DFT results

- InSeS in P21/c: r2SCAN+rVV10 crystal density 4.84 g/cc, signed distance to the hull of all other phases (positive above) 94 meV/atom, cohesive energy per atom 3.33 eV/atom